Calculated properties

* GaAl2P3 (P3m1), -2.4% biaxial strain in the (0001) plane, other dimensions held: GW (G₀W₀@PBE) calculated lowest direct band-gap energy E$_{dir}$ 3.414 eV
* YTaO4 (P21/c): PBEsol electron effective mass 0.64 m₀
* β-Sn3N4 (P63/m): HSE06 calculated lowest direct band-gap energy E$_{dir}$ 1.377 eV [measured: Sn3N4 (γ, spinel, Fd-3m): band gap 1.55 eV]
* SrCu2Ge2 (I4/mmm): PBEsol ΔH$_{f}$ -0.41 eV atom⁻¹